Simulation summary

Compound; Symmetry; System; Functional; Remark; net magnetic moment μ [μB per atom]
orthorhombic perovskite CoNaF3 (100) surface; -; 11.2 Å thick layer; PBEsol; not the ground state; 0.6
Cr2MnAg2S6 (010) surface; C2/m; 10.2 Å thick layer; HISS; -; 0.8
TiV2Se6; C2/m; sheet, 1 layer; HISS; doubtful: the cells may be in different spin or electronic states, so their differences needn't come from the stated change; 0.3
Al4Cu3Co (110) surface; P4/mmm; 8.2 Å thick layer; r2SCAN; -; 0.1
GaNi4Pt4; I4/mmm; -; GAM; -; 0.3
OsLi3O4 (010) surface; C2/m; 4.3 Å thick layer; PBEsol; not the ground state; 0.2
IrMo; -; film with its surfaces parallel to the (110) planes, around 10 Å thick, {100} surface in the parent cubic setting, substitutional Co on the outermost Ir sites; vdW-DF; doubtful; 0.1
Ni5Pt2Fe2; -; film with its surfaces parallel to the (100) planes, roughly 12 angstroms thick, using the ordered phase's crystallographic axes, outermost nickel atoms replaced by palladium; HISS; -; 1.1
BiNdSbO4I; I4/mmm; -; PBEsol+SOC; -; 0.4
MnK2H6 (110) surface; Fm-3m; 8.6 Å thick layer; r²SCAN+rVV10; -; 0.3
PtMn3S8; R-3m; -; HISS; -; 0.8
AuNi (001) surface; P4/nmm; 20.8 Å thick layer; PBEsol; -; 0.2